We ran r2SCAN on a (001) slab of Ba2SrTi2O7 [I4/mmm, No. 139] and found that its ionisation potential from a semi-local functional is 3.29 eV and its semilocal EA is 0.94 eV. We ran r2SCAN on a (01-12) slab of CsPbF3 [R-3, No. 148] and found that its ionisation potential from a semi-local functional is 5.56 eV and its semilocal EA is 0.82 eV.